Computed values

| Formula | Space group | Theory | Volume [Å³ per atom] |
|---|---|---|---|
| InGa5B2Sb8 | R3m | HSE06 hybrid DFT | 26.8 |
| BaSrPd2Ga2 | P-3m1 | DFT (PBEsol) | 24.7 |